Computed values

compound; symmetry; system; method; energy relative to the unstrained cell [meV/atom]; mean in-plane stress, positive in tension [GPa]
3C-SiC; No. 216; +1.5% biaxial strain in the (111) plane; PET-OMat-S (machine-learned potential); 7.856; 7.796